Within DFT-HSE06, Zr-site Sb (Sb_Zr) in baddeleyite (ZrO2) (charge 0, spin 1/2, about C1 symmetry, nucleus: Zr with 7 O at 2.05 to 2.28 Å, 3.89 Å from the atom with the most spin) (remark: this charge is never the stable one; the isotropic part lacks core polarization) is found to have an axial ⁹¹Zr hyperfine coupling b (A∥ = a + 2b) of -1.41 MHz.